Computed values

r2SCAN meta-GGA predicts that an O atom (bonded to 2 Ga and 1 Zn; 3.76 Å from the defect) at an O vacancy (charge 0; the missing O was bonded to 3 Ga; nearest metals Ga at 1.5 Å, Ga at 1.6 Å, Ga at 2.8 Å, Ga at 3.1 Å and Ga at 3.7 Å) in non-crystalline Ga-Zn oxide of metal composition Ga:Zn = 5:1 (remark: such values missed their lab check; a learned potential made the glass) has a quadrupole coupling C_Q of ¹⁷O of 4.66 MHz and a field-gradient asymmetry η of 0.36.